Calculated properties

formula & symmetry & method & electron effective mass [m0] \\
\hline
GaNaFr₂Cl₆ & Fm-3m, no. 225 & r²SCAN+D3(BJ)-ATM & 0.47 \\